With PBEsol, we obtain for Al_Si in Ge7 Si1 (P21/m) (1 in every 4 substituted) a computed energy of the lowest unoccupied state relative to the highest occupied state of 0.000 eV.